Simulation summary

## tantalum germanide (Ta₃Ge) (space group #86), single tellurium impurity atom
r2SCAN results
ΔH_sol(Te on Ge site): 0.57 eV
Ge-site substitutional solution enthalpy of Te at solute saturation: 1.38 eV
change in supercell volume on replacing one germanium atom with tellurium: 6.9 Å^3
solute–vacancy binding energy of Te substituting for Ge: 0.96 eV